First-principles data

Formula & Symmetry & Theory & States at the Fermi level [per eV per atom] \\
\hline
La$_{2}$Cu$_{4}$Al$_{3}$Sn & P-4m2 & r2SCAN & 0.55 \\
SrPd$_{2}$Si$_{2}$ & Fddd & r2SCAN & 0.50 \\
SrNi$_{2}$IrGa$_{4}$ & R-3m & r2SCAN & 0.44 \\
BaSrSn2Bi & Imm2 & r2SCAN+rVV10 & 0.37 \\
BaIrZnAl$_{2}$ & P4/mmm & r2SCAN & 0.42 \\
SrScPt$_{2}$Zn$_{2}$ & P-3m1 & r2SCAN & 0.69 \\
Mn$_{22}$CoC$_{6}$ & Fm-3m & r2SCAN & 0.52 \\
Y2Ni4GeSb3 & P-4m2 & r2SCAN & 0.45 \\
ScIr4Sn6 & I-42m & r2SCAN & 0.29 \\
MgAu$_{8}$ & I4/mmm & r2SCAN & 0.32 \\
V$_{3}$Ni$_{5}$ & Cmmm & r2SCAN & 0.78 \\
MgAgAu$_{2}$ & Fm-3m & r2SCAN & 0.27 \\
VCoGa$_{2}$ & P4/mmm & r2SCAN & 0.41 \\
NiMn$_{2}$Te$_{4}$ & C2/m & r2SCAN & 0.35 \\
Pd$_{4}$SnSi$_{3}$ & Pm & r2SCAN & 0.26 \\
Sc$_{3}$Pd$_{3}$Zn$_{2}$ & P6$_{3}$/mcm & r2SCAN & 0.83 \\
Ni$_{3}$AgSi$_{6}$ & R-3m & r2SCAN & 0.16 \\
CuAgAu$_{2}$ & Pmm2 & r2SCAN & 0.26 \\
TiNbPd4 & Pmmm & r2SCAN & 0.67 \\
ScZnAl & P6$_{3}$/mmc & r2SCAN & 0.56 \\
Ag$_{3}$IrBr$_{7}$ & Cm & r2SCAN+rVV10 & 0.31 \\
Ni$_{5}$Pt & Amm2 & r2SCAN & 1.27 \\
In$_{6}$Sn$_{2}$Bi & C2/c & r2SCAN & 0.44 \\
SrAg$_{6}$In$_{6}$ & Immm & r2SCAN & 0.32 \\